Computed values

- Mn3Fe9Co4 in Pmmm: SevenNet-l3i5 (machine-learned potential) formation energy -0.03 eV/atom
- Y<sub>3</sub>InN<sub>4</sub> in R-3m: MACE-MPA-0 (machine-learned potential) formation energy -1.23 eV/atom